Calculated properties

| Crystal | Symmetry | Case | Method | Adsorption energy of H by RPBE [eV] | Adsorption energy of OH by RPBE [eV] | Adsorption energy of H less that of OH by RPBE [eV] |
|---|---|---|---|---|---|---|
| HfZr5C5 | C2/m | (010) surface | RPBE | -0.97 | -1.543 | 0.57 |